DFT results

V2Li6O7 (C2/m, monoclinic) by PBE+U -> lattice constant a 9.802 Å, lattice parameter b 5.848 Å, unit cell dimension c 5.032 Å, angle β between the conventional lattice vectors a and c 109.3 deg
ZrHfSe4 (C2/m, monoclinic), (100) plane strained biaxially by +1% by PBE+D3(BJ) -> lattice constant a 13.71 Å, lattice parameter b 3.769 Å, unit cell dimension c 6.516 Å, volumetric mass density 6.559 g/cm^3, mean distance to the closest neighbouring atom 2.679 Å, d_min(Hf–first shell) 2.674 Å